Computed values

Within AM05, Cd substituting for Cu in LiLa2CuO2S2 (space group P-4m2) (1 in 4) (remark: doubtful: it includes the strain energy of another functional's geometry) is found to have a substitution energy of 1.37 eV.
Within r2SCAN+D3(BJ), Sn2S3Se (space group Cm) (remark: doubtful) is found to have a hole mass (harmonic mean over directions) of 0.546 m_e.
Within HSE06, neutral vanadium on the chromium site in V6CrGe (space group Pm-3) (cell size N_atoms = 32) is found to have a density of states within about 0.4 eV of the Fermi level of 0.630 states/eV per atom.
the ZrW2MoN2 (110) surface (space group P4mm) (thickness t = 6.4 Å) was studied in PBEsol+DMFT, where its largest lasting moment of a d shell in the paramagnet equals 0.185 μB, its largest instantaneous moment of a d shell equals 1.809 μB and its mass enhancement of the quasiparticles equals 1.047.